Simulation summary

Formula, Symmetry, Method, Result
CuAgIn2S4, I-4, HSE06 hybrid DFT, lowest Γ-point phonon frequency excluding acoustic modes (imaginary reported as negative) 51.36 cm^-1
orthorhombic AgMgCsS₂, "Cmme, No. 67", DFT (PBEsol), formation energy -1.04 eV per atom